tetragonal HfSiO4 (No. 141), Br(i) diffusion, path: the lowest for long-range travel along one line, charge +1
functional: DFT (PBEsol)
remark: a rival form or path lies close; not checked against measurements
activation volume for migration (positive when the barrier increases with pressure): 3.2 Å^3
rate of change of the diffusion barrier with equibiaxial tensile strain in the (001) plane: -119 meV/%
smallest signed change in migration barrier per unit tensile strain over all orientations, uniaxial stress along [100]: -179 meV/%
highest change in migration barrier per unit tensile strain over all orientations, uniaxial stress along [100]: 67 meV/%

4H-SiC slab with SiO2-covered polar surfaces, Si on C's site (charge 0; 0.4 Å into the 4H-SiC from the interface at the C face (000-1) of 4H-SiC; nearest its centre are Si at 0.0 Å, Si at 2.2 Å and Si at 2.2 Å) in a stack
functional: PBEsol on HSE06 geometries
remark: atoms' shifts narrowly missed their lab check; one small model of the interface
initial-state Si 2p CLS due to the defect, average of 2 atoms at r = 2.2 Å from the defect center, the 3rd highest of 3 sets at that distance: -0.55 eV
defect-induced Si 2p core-level binding energy shift (initial-state approximation, single atom at 2.2 Å from the defect centre, 2nd highest in value of 3 groups there): -0.46 eV
defect-induced Si 2p BE shift without final-state effects (one atom 2.2 Å from the defect center, maximum signed value of the 3 site types there): -0.23 eV
defect-induced initial-state O 1s CLS of a single atom at 3.0 Å from the centre of the defect: -0.11 eV
defect-induced initial-state O 1s binding-energy shift for one atom 3.1 Å from the defect center (lower-valued of 2 site types at that distance): 0.00 eV
initial-state contribution to the defect-induced O 1s binding-energy shift ΔE_B of an individual atom 3.1 Å from the defect center (algebraically higher of 2 distinct shifts at that distance): 0.16 eV